DFT results

compound & symmetry & functional & result \\
\hline
ordered Mg0.5Cd0.5S & Pna21 & DFT-r2SCAN & electron mass (along c) 0.25 m_e; electron mass (along b) 0.26 m_e; electron mass (along a) 0.27 m_e \\
ordered SnTe0.25Se0.25S0.5 & P2/m & r²SCAN+rVV10 & nearest neighbours (Sn–S) 2.88 Å; nearest neighbours (Sn–Se) 3.03 Å; nearest neighbours (Sn–Te) 3.09 Å \\
Mg2NiCu5 & P4/mmm & DFT-r2SCAN & nearest neighbours (Mg–Cu) 2.60 Å; nearest neighbours (Ni–Cu) 2.60 Å \\
Ni2In-type MnNiGe & - & DFT-r2SCAN & electrons per atom (filled shells, Ge 4p) 3.3; band centre from the Fermi level (filled shells, Ge 4p) -4.37 eV \\